O_i in the SiO2/Si(001) interface region under −1.5% biaxial strain, 0.1 Å into the Si from interface 1, bonded to 2 Si at charge 0, bonded to 2 Si at charge -2 by TASK (remark: one site in one model; one charge is only metastable; its rebonding leaves an atom further out short of a bond; the same calculation in HSE06 missed its lab check) → trap energy E_T − E_V for the 0/-1 transition, referenced to the Si valence band 3.56 eV
V_O near the interfaces of a HfO2/SiO2 bilayer on Si(001), 2.3 Å on the a-SiO2 side of interface 3, the second one between SiO2 and HfO2, site bonded to 2 Si atoms by HSE06 (remark: one site in one model; a metastable level; includes a wider rearrangement of the stack; not converged with the cell's size; this method missed its lab check) → trap energy E_T − E_V for the +2/+1 transition, referenced to the Si valence band 1.05 eV, E_CBM(Si) − ε(+2/+1) 0.08 eV, (+2/+1) charge transition level above the a-HfO2 VBM 4.26 eV, (+2/+1) charge transition level below the CBM of amorphous HfO2 1.29 eV, (+2/+1) charge transition level above the a-SiO2 VBM 4.87 eV, (+2/+1) charge transition level below the CBM of amorphous SiO2 2.60 eV
F interstitial near the Si(001) interface with Si4O5N2, 0.6 Å from interface 2 in a-Si4O5N2, bonded to 1 Si for q = +1 and to 1 Si for q = -1 by HISS (remark: one site in one model; includes a wider rearrangement of the stack; its rebonding leaves an atom further out short of a bond; the same calculation in HSE06 missed its lab check) → trap energy E_T − E_V for the +1/0 transition, referenced to the Si valence band 0.84 eV